Simulation summary

1. monoclinic RbZn(HSeO3)2Br (P2/c), T/K = 300: r2SCAN meta-GGA median speed (heat carriers along the worst direction) 1.1 km/s, median lifetime (heat carriers along the worst direction) 7.8 ps